DFT results

| crystal | symmetry | method | wavelength (dip in reflectance) [nm] | reflectance (dip in reflectance) [%] |
|---|---|---|---|---|
| trigonal Y<sub>2</sub>Ir<sub>12</sub>P<sub>7</sub> | P-3 | r2SCAN | 630 | 44 |
| monoclinic Sc<sub>3</sub>Hf<sub>2</sub>Zr | P2<sub>1</sub>/m | r2SCAN | 700 | 50 |
| Hf4AlAsN2 | P-6m2 | r2SCAN | 600 | 51 |
| orthorhombic Y<sub>2</sub>PdCuGa<sub>4</sub> | Amm2 | r2SCAN | 390 | 47 |
| monoclinic Cu<sub>2</sub>NiTe<sub>3</sub> | P2<sub>1</sub>/m | r2SCAN+rVV10 | 400 | 26 |
| tetragonal Ti<sub>2</sub>Pd<sub>9</sub>Ag | P4/mmm | r2SCAN | 530 | 62 |
| tetragonal CaLa<sub>2</sub>Mg<sub>3</sub> | P4/mmm | r2SCAN | 440 | 54 |
| orthorhombic Zr<sub>3</sub>Mo | Imm2 | r2SCAN | 570 | 52 |
| Pt2Cu2Ge | R-3m | r2SCAN | 420 | 36 |
| Ti2MnRu | Fm-3m | r2SCAN | 620 | 52 |
| rhombohedral LaScS<sub>2</sub> | R3m | r2SCAN | 400 | 12 |
| cubic ScCoCuAl | F-43m | r2SCAN | 710 | 51 |
| triclinic Cu<sub>8</sub>ZnAl<sub>2</sub> | P-1 | r2SCAN | 520 | 41 |
| TbPd2Sn | #225 | r2SCAN | 450 | 24 |
| orthorhombic Y<sub>6</sub>Ru<sub>5</sub>Zn | Cmmm | r2SCAN | 450 | 38 |
| rhombohedral ZnAl<sub>4</sub> | R-3m | r2SCAN | 670 | 84 |
| Ni2CuSi4 | R-3m | r2SCAN | 420 | 44 |
| tetragonal Sc<sub>5</sub>Pt<sub>4</sub>Al | P4/mmm | r2SCAN | 440 | 27 |
| PaPt3 | P63/mmc | r2SCAN | 550 | 44 |
| orthorhombic Y<sub>3</sub>Zn<sub>4</sub>Ga<sub>4</sub> | Immm | r2SCAN | 520 | 39 |
| Sr2MgZn | P4/mmm | r2SCAN | 400 | 47 |
| tetragonal ordered TaW<sub>0.2</sub>Mo<sub>0.8</sub> | P4/mmm | r2SCAN | 480 | 47 |
| cubic HfRhPtIn | F-43m | r2SCAN | 600 | 29 |
| HfZrZn2 | P4/mmm | r2SCAN | 390 | 46 |
| tetragonal Ti<sub>5</sub>NbNi<sub>4</sub> | P4/mmm | r2SCAN | 540 | 46 |
| monoclinic Y<sub>6</sub>PN<sub>2</sub>S<sub>3</sub> | C2/m | r2SCAN | 520 | 9 |
| cubic ZrNiCu<sub>4</sub> | F-43m | r2SCAN | 490 | 42 |
| cubic Ni<sub>7</sub>Rh | Fm-3m | r2SCAN | 620 | 69 |
| trigonal GdSiI | P-3m1 | r2SCAN+rVV10 | 480 | 26 |
| SrHfSb2 | R-3m | r2SCAN+rVV10 | 490 | 30 |
| tetragonal Sc<sub>4</sub>NiAg<sub>3</sub> | P4/mmm | r2SCAN | 540 | 34 |
| cubic MgTiPtGa | F-43m | r2SCAN | 520 | 39 |